Calculated properties

compound	case	theory	remark	root-mean-square deviation of the formation energy from its site average, charge +1 [eV]
Cl on O's site in amorphous InGaZnO4 (cooled at 270 K/ps)	Fermi level at the conduction band minimum, against ½Cl2 and ½O2	DD-PBE0	a learned potential made the glass; not checked against measurements	0.77